Calculated properties

Crystal; Symmetry; System; Functional; Result
tetragonal NbVCo₂Sb₂; P4̄m2; -; rSCAN; "density of states within about 0.2 eV of the Fermi level 0.600 states/eV per atom; spin polarisation near the Fermi level 96.87 %; largest spin moment on one atom 2.096 μB"
tetragonal In₂Sc₂Zr; I4/mmm; -; HSE06; formation energy -0.15 eV/atom
cubic Ca₃PbF₈; Pm3̄m; under biaxial strain of -0.8% in the (001) plane; HSE06; computed band gap 6.43 eV
tetragonal GdTeCl; P4/nmm; -; r²SCAN; bulk modulus 65 GPa
cubic Ca₄Au; Pm3̄m; -; r²SCAN; computed band gap 0.00 eV
Ti2GaN; R-3m; at 10 GPa; HSE06; "density of states within about 0.2 eV of the Fermi level 0.271 states/eV per atom; mean Fermi velocity 4.685 10⁵ m/s"
Nb3Cu2; I4/mmm; on the lattice of V3Cu2; r²SCAN; phonon-limited resistivity at 300 K 16.3 μΩ cm
cubic Ba₂Ge; Fm3̄m; -; SCAN; formation energy -0.52 eV/atom
tetragonal BaScPt₂Zn; I4̄m2; -; PBEsol; "density of states within about 0.2 eV of the Fermi level 0.590 states/eV per atom; shear modulus (Hill average) 26.04 GPa; Young's modulus (Hill average) 70.98 GPa; elastic constant C11 111.4 GPa; elastic constant C12 64.84 GPa; elastic constant C13 75.18 GPa"
YBiO2I2; P4mm; +3% biaxial strain in the (001) plane; HSE06+D3(BJ); computed band gap 2.57 eV
monoclinic Mg₂Si₂PAs₃; C2; -; OFR2; volume 22.5 Å³/atom
tetragonal Ga₄NAs₂Bi; I4̄2m; -; HSE06; computed smallest direct gap 0.455 eV